NiCo3Si8 (Cmmm), +1.6% biaxial strain in the (010) plane; GFN1-xTB (tight binding); strain energy per atom 2.686 meV atom⁻¹; average in-plane stress (tensile positive) 2.016 GPa
ordered MoS0.5Se1.5, isolated sheet, uniaxially strained by +0.8% along a shortest lattice vector; DFT-PBE; strain energy per atom 0.623 meV atom⁻¹; in-plane uniaxial stress (+ tensile, − compressive) 0.836 N/m
TiSiO4 (#3), uniaxial strain ∥ [010]: +1.5%; rigid-ion Morse (force field); strain energy per atom 0.440 meV atom⁻¹; σ_uniaxial (tensile > 0) 0.592 GPa
IrCoGeSi (#4), uniaxial strain ∥ [100]: +1.5%; DFT-PBE; strain energy per atom 0.998 meV atom⁻¹; σ_uniaxial (tensile > 0) 1.533 GPa
Ni3Fe (#139), -2.4% equibiaxial strain in (001); EAM (force field); strain energy per atom 18.98 meV atom⁻¹; average in-plane stress (tensile positive) -13.04 GPa
TiTaAl6 (#65), under biaxial strain of +3% in the (001) plane, other dimensions fixed; EAM (force field); strain energy per atom 13.23 meV atom⁻¹; average in-plane stress (tensile positive) 3.116 GPa
skutterudite CoAs3 (Im-3), +3% shear strain between [001] and [110]; MACE-MPA-0 (machine-learned potential); strain energy per atom 3.180 meV atom⁻¹; shear stress 1.906 GPa
CoNi3Si8 (#221), +1% equibiaxial strain in (001); DFT-PBE; strain energy per atom 1.775 meV atom⁻¹; average in-plane stress (tensile positive) 2.086 GPa
ordered ZnSe0.5Te0.5 (#156), uniaxial strain ∥ [0001]: -3.6%; Stillinger-Weber (force field); strain energy per atom 8.899 meV atom⁻¹; σ_uniaxial (tensile > 0) -3.077 GPa
Tl5RbCl5Br (#47), -0.8% equibiaxial strain in (001); PET-OMat-S (machine-learned potential); strain energy per atom 0.377 meV atom⁻¹; average in-plane stress (tensile positive) -0.214 GPa
InGa2PBi2 (I-4m2), +3% biaxial strain in the (001) plane, other dimensions held; PET-OMAD-S (machine-learned potential); strain energy per atom 14.98 meV atom⁻¹; average in-plane stress (tensile positive) 2.569 GPa
NbWS2Se2, sheet, -1% uniaxial strain along a shortest lattice vector; PET-OMat-S (machine-learned potential); strain energy per atom 0.775 meV atom⁻¹; in-plane uniaxial stress (+ tensile, − compressive) -0.854 N/m
Mg2ZnO3 (#164), uniaxial strain ∥ [0001]: -1.5%; rigid-ion Morse (force field); strain energy per atom 1.803 meV atom⁻¹; σ_uniaxial (tensile > 0) -4.077 GPa
FePtNi2 (#51), +2.4% strain along the [100] axis, no transverse cell relaxation; PET-OMat-S (machine-learned potential); strain energy per atom 7.128 meV atom⁻¹; σ_uniaxial (tensile > 0) 7.371 GPa
CsSrBr3 (Pnma), -0.75% uniaxial strain along [010]; DFT-PBEsol; strain energy per atom 0.234 meV atom⁻¹; σ_uniaxial (tensile > 0) -0.202 GPa
Sr2ZnN2 (#139), -2% equibiaxial strain in (100); DFT (LDA); strain energy per atom 8.641 meV atom⁻¹; average in-plane stress (tensile positive) -3.921 GPa
MgCd2PAs (#156), uniaxial strain ∥ [11-20]: +2.4%; SCAN; strain energy per atom 1.778 meV atom⁻¹; σ_uniaxial (tensile > 0) 1.214 GPa
ordered Ga0.75Al0.25As (#160), uniaxial strain ∥ [1-100]: +2%; DFT-PBEsol; strain energy per atom 3.089 meV atom⁻¹; σ_uniaxial (tensile > 0) 2.182 GPa
AgCuAl (C2/m), +1.5% biaxial strain in the (001) plane; EAM (force field) (remark: doubtful: it relaxed to a cell whose proportions differ from the given one's by over 8%); strain energy per atom 2.695 meV atom⁻¹; average in-plane stress (tensile positive) 1.829 GPa
Ga2TeSe (R3m), -2.4% biaxial strain in the (0001) plane; rev-vdW-DF2; strain energy per atom 9.629 meV atom⁻¹; average in-plane stress (tensile positive) -2.358 GPa
CsCl-type CsAu (Pm-3m), +2% uniaxial strain along [110]; PET-OMAD-S (machine-learned potential); strain energy per atom 0.926 meV atom⁻¹; σ_uniaxial (tensile > 0) 0.419 GPa
SrHfTa2O8 (#8), +0.75% equibiaxial strain in (001); DFT-PBEsol; strain energy per atom 0.636 meV atom⁻¹; average in-plane stress (tensile positive) 1.443 GPa
Ca4Al6O13 (I-43m), -2% biaxial strain in the (001) plane; rigid-ion Morse (force field); strain energy per atom 3.481 meV atom⁻¹; average in-plane stress (tensile positive) -1.930 GPa
Ga4TeSeS2 (P3m1), -3.6% biaxial strain in the (0001) plane; PET-OMAD-S+D3(BJ) (machine-learned potential); strain energy per atom 22.97 meV atom⁻¹; average in-plane stress (tensile positive) -4.666 GPa
Cs2Pb2Cl3Br3 (#115), +1% equibiaxial strain in (001); DFT-PBE (remark: doubtful); strain energy per atom 1.010 meV atom⁻¹
Sc2InGaO6 (#146), +4.5% shear deformation between [0001] and [11-20]; MACE-MPA-0 (machine-learned potential); strain energy per atom 5.150 meV atom⁻¹; shear stress 3.112 GPa
BiScO3 (#62), uniaxial strain ∥ [100]: +1.5%; SevenNet-l3i5 (machine-learned potential); strain energy per atom 1.570 meV atom⁻¹; σ_uniaxial (tensile > 0) 2.520 GPa
ordered Ge2.5Si1.5C (#160), +1.5% equibiaxial strain in (0001); DFT-PBEsol (remark: doubtful); strain energy per atom 3.850 meV atom⁻¹
HfZrGe2O8 (I-4), -4.5% uniaxial strain along [001], other dimensions held; MACE-MPA-0 (machine-learned potential); strain energy per atom 23.34 meV atom⁻¹; σ_uniaxial (tensile > 0) -16.62 GPa
TiSiC2 (#156), under biaxial strain of +1.6% in the (11-20) plane, other dimensions fixed; MACE-MPA-0 (machine-learned potential); strain energy per atom 6.513 meV atom⁻¹; average in-plane stress (tensile positive) 5.545 GPa
NbP (#109), -0.8% equibiaxial strain in (001); DFT-PBE; strain energy per atom 2.345 meV atom⁻¹; average in-plane stress (tensile positive) -2.962 GPa
Li2ZrTeO6 (#146), +0.8% equibiaxial strain in (0001); DFT-PBE; strain energy per atom 0.762 meV atom⁻¹; average in-plane stress (tensile positive) 1.695 GPa